DFT results

* CH₂ on the Sc/Si-terminated ScSi(010) surface (c < a < b setting): r2SCAN+rVV10//rev-vdW-DF2 (remark: the same calculation in rev-vdW-DF2 missed its lab check; the program warned about an electronic state) formation energy (against CH4(g) and H2(g)) 1.21 eV
* adsorbate-free Si(001)-(2×1) strained biaxially by +1.5% in the surface plane, reaction C (adatom) + Si (top layer) → C (top layer) + Si (adatom) (an adatom's exchange into the top layer), 2.44 nm² cell: RPBE//r2SCAN+rVV10 (remark: not checked against measurements; a bare dimer is flat rather than buckled in some state; on this stretched face a flat dimer may be lower) reaction energy -0.41 eV
* monoclinic HfO2 [P21/c], Co on Hf's site, net spin 4 μB at charge -1 and 3 μB at charge -2: HISS (remark: this method missed its lab check) transition level above valence band (-1/-2) 2.42 eV, transition level below conduction band (-1/-2) 4.15 eV
* one antimony atom on free-standing graphene with a six-atom hole (one ring) whose 6 rim atoms each carry one hydrogen atom: rev-vdW-DF2 on r2SCAN+rVV10 geometries (remark: the same calculation in r2SCAN+rVV10 missed its lab check) binding energy (at its deepest site, against the free atom, positive if bound) 0.24 eV, energy relative to the free atom (at the transition state for passing through) 0.97 eV, energy relative to an adatom on the pristine sheet (at its deepest site) -0.06 eV, energy relative to an adatom on the pristine sheet (at the transition state for passing through) 1.15 eV
* homogeneous gas-phase silylation step Zn(CH₃)₂ + Si₂H₆ → Zn(SiH₃)(CH₃) + SiH₃CH₃: transition-state theory with Eckart tunneling on ωB97M-V//ωB97X-D3(BJ) (remark: not checked against measurements) log10 of the rate constant in cm³ molecule⁻¹ s⁻¹ (100 °C, high-pressure limit) -35.7, log10 of the rate constant in cm³ molecule⁻¹ s⁻¹ (200 °C, high-pressure limit) -31.1, log10 of the rate constant in cm³ molecule⁻¹ s⁻¹ (300 °C, high-pressure limit) -28.1, log10 of the rate constant in cm³ molecule⁻¹ s⁻¹ (400 °C, high-pressure limit) -25.9
* Hf₀.₅Zr₀.₅O₂:Yb (12.5 cat%) in the monoclinic P21/c phase with compensating V_O on 3.12% of sites, stress-free, one quasi-random Hf14Zr14Yb4O62 cell: r2SCAN+rVV10 mean Born effective charge of Yb 3.83 e, mean Born effective charge of Hf 5.10 e, mean Born effective charge of Zr 5.17 e, mean Born effective charge of O -2.57 e
* Ga₀.₇₅Sc₀.₂₅N (wurtzite), Gd content 8.33% of cation sites, stress-free, one quasi-random Ga32Sc12Gd4N48 cell: r2SCAN+rVV10 mean Bader charge of Ga 1.64 e, mean Bader charge of Gd 1.88 e, mean Bader charge of Sc 1.89 e, mean Bader charge of N -1.72 e
* second intermediate in the aqueous cleavage of the Si-O bond of SiF3-OPO(OH)2 (a cluster model of phosphosilicate glass) by water, 3 further explicit waters, in pure water, associative path; at this point: adduct: ωB97M-V/SMD//B3LYP-D4 Si-O Wiberg bond order (bond to the leaving group) 0.51, intrinsic atomic orbital charge on the central Si 2.03 e, intrinsic atomic orbital charge on the leaving O -0.99 e